Calculated properties

PBE+D3 predicts that 3C-SiC ((111) biaxial strain, ε∥ = +3%, ε⊥ = 0) has a directional harmonic mean hole mass ⟨1/mh*⟩⁻¹ of 0.496 m0, a ΔE vs. the undeformed cell of 31.18 meV atom⁻¹ and a mean biaxial stress (tension positive) of 15.67 GPa. In experiments on unstrained SiC (3C, F-43m), the hole mass is 0.45 m_e.

DFT (PBE) predicts that TiZrN2O [Cc] (under biaxial strain of -3% in the (001) plane) has a directional harmonic mean hole mass ⟨1/mh*⟩⁻¹ of 1.787 m0, a ΔE vs. the undeformed cell of 28.21 meV atom⁻¹ and a mean biaxial stress (tension positive) of -12.99 GPa.

r2SCAN meta-GGA gives ordered ZnS0.5Se0.5 [P3m1] (under biaxial strain of -3.6% in the (0001) plane) a directional harmonic mean hole mass ⟨1/mh*⟩⁻¹ of 0.370 m0, a ΔE vs. the undeformed cell of 27.30 meV atom⁻¹ and a mean biaxial stress (tension positive) of -5.925 GPa.

DFT-LDA predicts that AlB3N4 [P-6m2] (under 2 GPa) has a directional harmonic mean hole mass ⟨1/mh*⟩⁻¹ of 1.217 m0.

PBE+D3(BJ) gives Al4Te2SeS [P3m1] (+2% uniaxial strain along [1-100]) a directional harmonic mean hole mass ⟨1/mh*⟩⁻¹ of 0.368 m0, a ΔE vs. the undeformed cell of 2.384 meV atom⁻¹ and an applied uniaxial stress (σ > 0 for tension) of 1.464 GPa.

DFT (PBEsol) gives ordered Ge0.5Si0.5O2 [I-4m2] (remark: doubtful) a directional harmonic mean hole mass ⟨1/mh*⟩⁻¹ of 2.485 m0.

DFT-LDA predicts that Janus SnSSe (under biaxial strain of +0.5% in the (0001) plane) has a directional harmonic mean hole mass ⟨1/mh*⟩⁻¹ of 0.601 m0.

PBE+U gives Ti2HfBa3O9 [Amm2] (remark: doubtful) a directional harmonic mean hole mass ⟨1/mh*⟩⁻¹ of 1.394 m0.

r2SCAN meta-GGA predicts that ordered RbTa0.5Nb0.5O3 [Fm-3m] (remark: doubtful) has a directional harmonic mean hole mass ⟨1/mh*⟩⁻¹ of 1.445 m0.

DFT-LDA gives Al2GaP3 [P3m1] a directional harmonic mean hole mass ⟨1/mh*⟩⁻¹ of 0.273 m0.

GLLB-SC gives ordered Ga0.5Al0.5N [P3m1] (under biaxial strain of +3% in the (0001) plane) a directional harmonic mean hole mass ⟨1/mh*⟩⁻¹ of 0.664 m0.

GLLB-SC gives HfTi2GeO8 [Imm2] a directional harmonic mean hole mass ⟨1/mh*⟩⁻¹ of 2.506 m0.

rVV10 predicts that Ge2As2Te5 [P-3m1] (+1.2% biaxial strain in the (0001) plane) (remark: doubtful: the gap is so narrow that the bands may be inverted) has a directional harmonic mean hole mass ⟨1/mh*⟩⁻¹ of 0.128 m0.

DFT (PBEsol) predicts that ordered Ga0.5Sc0.5N [P3m1] has a directional harmonic mean hole mass ⟨1/mh*⟩⁻¹ of 2.345 m0.

GFN1-xTB (tight binding) gives ordered Si2.5Ge0.5N4 [Pm] ((001) biaxial strain, ε∥ = +3%, ε⊥ = 0) a directional harmonic mean hole mass ⟨1/mh*⟩⁻¹ of 1.867 m0, a ΔE vs. the undeformed cell of 26.09 meV atom⁻¹ and a mean biaxial stress (tension positive) of 11.34 GPa.

DFT (PBEsol) gives ferroselite (FeSe2) a directional harmonic mean hole mass ⟨1/mh*⟩⁻¹ of 0.645 m0.